Crystal & Symmetry & Case & Functional & Remark & Result \\
\hline
Ba4Nb2O9 & P63/m & interstitial F & r²SCAN & with the framework broken & binding energy E$_{b}$ of one inserted F atom 1.87 eV \\
Ni6AlGe & Fm-3m & (110) surface & r²SCAN & - & surface energy 2.3 J m-2 \\
Mo$_{3}$MnB$_{4}$ & Pmm2, #25 & (111) face, slab: large & RPBE & - & ΔE_H (RPBE) -0.344 eV \\
Ga$_{2}$Ti$_{2}$O$_{7}$ & P2$_{1}$/c, #14 & - & r²SCAN & - & atomic volume 13 Å³ per atom \\
HfCl & R$\bar{3}$m, #166 & (0001) face & r2SCAN+D4 & - & surface energy 0.1 J m-2 \\
Tm$_{6}$CoBi$_{2}$ & P$\bar{6}$2m, #189 & - & r²SCAN & - & heat of formation -0.5 eV atom⁻¹ \\
Sr$_{5}$Ta$_{4}$O$_{15}$ & P$\bar{3}$m1, #164 & - & r2SCAN+rVV10 & - & volumetric mass density 7.35 g/cm^3; decomposition energy ΔE$_{d}$ (compound minus competing phases) 14 meV per atom; atomisation energy per atom 6.95 eV atom⁻¹ \\
Y2ZrO5 & Pnma & - & DD-RSH-CAM with spin-orbit coupling & - & calculated energy band gap 5.7 eV \\